* MgHgSi$_{2}$As$_{3}$P [P1, no. 1]: r²SCAN calculated lowest direct band-gap energy E$_{dir}$ 1.364 eV
* YGaAl$_{2}$N$_{4}$ [Cm, no. 8]: HSE calculated lowest direct band-gap energy E$_{dir}$ 3.913 eV
* Pb$_{4}$SnS$_{4}$Se [R$\bar{3}$m, no. 166], (0001)-plane biaxial strain: +2%, cell clamped out of plane: HSE calculated lowest direct band-gap energy E$_{dir}$ 0.738 eV, strain energy E$_{s}$ 8.051 meV per atom, average in-plane stress (tensile positive) 2.319 GPa
* Mg5SSe4 [I4/mmm], +0.75% biaxial strain in the (001) plane: HSE calculated lowest direct band-gap energy E$_{dir}$ 2.927 eV
* beta-gallium(II) sulfide, [11$\bar{2}$0] axis strained uniaxially by +2%: HSE06+D3 calculated lowest direct band-gap energy E$_{dir}$ 2.596 eV, strain energy E$_{s}$ 2.866 meV per atom, σ (uniaxial, tension positive) 2.049 GPa [expt.: unstrained GaS (P63/mmc): smallest direct gap = 2.83 eV (single crystal, 298 K, peak position, possibly excitonic, reflection peak)]
* Na$_{2}$GeBr$_{2}$Cl$_{2}$ [Cmmm, no. 65], +3% [010] uniaxial strain, lateral dimensions fixed: PBE0 calculated lowest direct band-gap energy E$_{dir}$ 4.577 eV
* Pb$_{5}$SSe$_{2}$Te$_{2}$ [R$\bar{3}$m, no. 166]: GW (G0W0 from r2SCAN) calculated lowest direct band-gap energy E$_{dir}$ 0.829 eV
* SrLuAgSe$_{3}$ [Cmcm, no. 63]: HSE12+SOC calculated lowest direct band-gap energy E$_{dir}$ 2.663 eV
* RbTlPdF$_{3}$Br [Pm, no. 6]: HSE calculated lowest direct band-gap energy E$_{dir}$ 2.945 eV
* Ca2In3GaTe8 [Pm], +3.6% biaxial strain in the (010) plane: GW (G0W0 from r2SCAN) calculated lowest direct band-gap energy E$_{dir}$ 1.975 eV
* Al$_{3}$BN$_{2}$P$_{2}$ [P$\bar{4}$m2, no. 115], under biaxial strain of +1.6% in the (001) plane: HSE calculated lowest direct band-gap energy E$_{dir}$ 1.359 eV, strain energy E$_{s}$ 4.760 meV per atom, average in-plane stress (tensile positive) 3.653 GPa
* tetragonal scheelite bismuth vanadate, under biaxial strain of -3% in the (110) plane: HSE calculated lowest direct band-gap energy E$_{dir}$ 3.194 eV
* yttrium oxide [Pbcn, no. 60]: HSE calculated lowest direct band-gap energy E$_{dir}$ 5.962 eV [expt.: Y2O3 (Ia-3): band gap = 5.6 eV (approximate value)]
* AsCl$_{2}$Br [P1, no. 1]: HSE06+D3(BJ) calculated lowest direct band-gap energy E$_{dir}$ 3.673 eV
* tetragonal lead titanate [P4mm, no. 99], +1.2% [100]/[001] shear strain: PBE0-1/3 calculated lowest direct band-gap energy E$_{dir}$ 5.251 eV
* MgBeZn$_{2}$Te$_{4}$ [R3m, no. 160], (10$\bar{1}$0)-plane biaxial strain: -2.4%, cell clamped out of plane: r²SCAN calculated lowest direct band-gap energy E$_{dir}$ 2.340 eV